Crystal  Space group  Case  experiment  Functional  Remark  Result
HfSnS3Se  P3m1  S-site Br (site 2 of 3), sublattice concentration 1/12  -  vdW-DF-cx  doubtful  net spin magnetic moment per cell 0.366 Bohr magnetons; maximum site-projected spin moment 0.075 Bohr magnetons
Bi4SeTe5  P2/m  -  -  HSE06  -  calculated minimum direct energy gap 0.551 eV
Ta2WCN2  Amm2  (010)-oriented surface, 4.6 Å thick film  -  PBEsol  -  electron work function 4.4 eV
ordered In0.5Al1.5O3  R3  -  -  PW91  -  E_f -2.7 eV/atom
dolomite CaMgC2O6  -  C-site Al, sublattice concentration 1/8  -  r2SCAN  -  lattice constant a 4.843 angstrom; c 16.03 angstrom; average bond length at the dopant site (3 nearest neighbors) 1.725 angstrom; volumetric strain based on volume per atom 1.893 %
lithium calcium silicate  I-42m  neutral antisite Ca on the Li sublattice, supercell of 32 atoms  -  PBEsol  -  net spin magnetic moment per cell 0.925 Bohr magnetons; maximum site-projected spin moment 0.166 Bohr magnetons
Ga2Al3As2Sb3  Cm  -  -  PBE  -  lowest zone-center optical phonon frequency (negative if imaginary) 51.30 1/cm
SnCuO2  P4mm  sheet, 1 layer  -  PBE+D3(BJ)  -  average nearest-neighbor distance ⟨d_NN⟩ 2.019 angstrom; thickness between the outermost atoms 1.550 angstrom; lattice constant a 3.817 angstrom
rock-salt titanium mononitride  -  (001)-oriented surface, 8.3 Å thick film  TiN (Fm-3m): work function 3.74 eV (approximate value)  r2SCAN  -  electron work function 2.6 eV
AgInTeSe  Pmm2  -  -  PBEsol  -  ρ 5.932 g/cm3; average nearest-neighbor distance ⟨d_NN⟩ 2.647 angstrom; average bond length from Te to its 4 closest atoms 2.764 angstrom; average bond length from Se to its 4 closest atoms 2.626 angstrom
CaHg  Cmmm  neutral Ca vacancy, 32-atom supercell at +1% (110) epitaxial strain  -  PBEsol  -  DOS within ~0.4 eV of E_F 0.642 states/eV per atom
VNbCN  P3m1  -  -  PBE  -  DOS within ~0.4 eV of E_F 0.507 states/eV per atom
Mg6Zn5In  Imm2  -  -  r2SCAN  -  average volume per atom 19 A^3/atom
Heusler VCo2Sn  -  (110)-oriented surface, 6.4 Å thick film  -  MACE-MPA-0 (machine-learned potential)  -  surface energy σ 1.4 J/m^2
Mg2SnSiN4  I-4  neutral Mg vacancy (site 1 of 2), supercell of 32 atoms  -  PBE  -  calculated largest gap near E_F 1.542 eV; calculated electronic gap between occupied and empty levels 0.000 eV
In3GaAl2Sb6  P-4m2  Ge substituting for In (site 1 of 2), 1 in 6  -  r2SCAN  -  calculated electronic gap between occupied and empty levels 0.000 eV
K4Bi2O5  Amm2  -  -  optB88-vdW  -  E_f -1.5 eV/atom
GaN  Cmc21  Al substituting for Ga, under +1.2% of biaxial strain in the (11-20) plane, 1 in 16  -  PBEsol  -  substitution energy E_sub -1.8 eV
In3P2Sb  Imm2  (010)-oriented surface, 12.9 Å thick film  -  AM05  doubtful: it includes the strain energy of another functional's geometry  surface energy σ 0.6 J/m^2
Mg4SnGeSi2N8  P1  -  -  r2SCAN  -  Γ-point frequency of the computational cell's topmost phonon branch 890.2 1/cm; mixing energy relative to Mg2GeSiN4 and Mg2SnSiN4 in the P21 structure 5.589 meV per atom
PbSiGe2  R3m  (11-20)-oriented surface, 8.5 Å thick film  -  LDA  doubtful  DOS within ~0.2 eV of E_F 0.247 states/eV per atom
KLaHf2O6  I-42m  (100) surface, 8.5 Å film  -  PBEsol  -  E_vac − E_CBM 2.3 eV
Al3SbAs2  Imm2  Sb-site Se, sublattice concentration 1/5  -  PET-MAD-S 1.6 (machine-learned potential)  -  substitution energy E_sub -1.1 eV
CdHgSTe  R3m  (11-20)-oriented surface, 8.7 Å thick film  -  LDA  -  E_vac − E_CBM 4.5 eV
K3NaTa2Nb2O12  P-4m2  -  -  PBE  doubtful  directionally averaged hole effective mass (harmonic mean) 1.558 m_0
MgPbO2  P4mm  two-dimensional structure, layer count 1  -  rev-vdW-DF2  doubtful  E_vac − E_CBM 2.4 eV
CaCdS2O8  Amm2  -  -  PET-OMAD-S (machine-learned potential)  -  average volume per atom 12 A^3/atom
In3NPSb  P3m1  -  -  PBEsol  -  average volume per atom 24 A^3/atom
Ge2CO2  I-4m2  neutral O vacancy, 25-atom cell  -  PBE+D3(BJ)  -  mean radial shift ⟨Δr⟩ of the defect's first neighbours (negative if inward) -0.104 angstrom; displacement d_max of the most displaced host atom 0.104 angstrom
Hf2Zr2TiN5  Immm  -  -  LAK  -  DOS within ~0.4 eV of E_F 0.333 states/eV per atom
Si6GeC2Sn3  Cm  -  -  PBEsol  doubtful  DOS within ~0.4 eV of E_F 0.293 states/eV per atom
In2SSe  Cm  -  -  PBEsol+D3  -  calculated band-gap energy 0.4 eV